DFT results

- Zn5MgS6 (space group R3): BLYP electron band mass 0.17 m_e
- thorium monosilicide (ThSi) (space group P63/mmc), [0001] axis strained by +3%, remaining dimensions unchanged: PET-OMat-S (machine-learned potential) elastic strain energy 16.60 meV/atom, uniaxial stress (+ tensile, − compressive) 5.085 GPa